Calculated properties

With r2SCAN+rVV10, we obtain for a (001)-oriented freestanding β-Ga2O3 (C2/m) film 6 cation layers thick (indexed on a 12.2 × 3.0 × 5.8 Å cell, 2×1 cell, with 1 × (3 O replaced by 2 N) on each face per 37 Å² cell) (remark: not checked against measurements) an in-plane surface stress τ in the direction of the 6.08 Å cell vector (positive in tension) of -0.65 N/m, a surface stress σs perpendicular to the 6.08 Å cell vector (negative if compressive) of 0.98 N/m and an absolute in-plane shear surface stress parallel to the 6.08 Å cell edge of 0.16 N/m.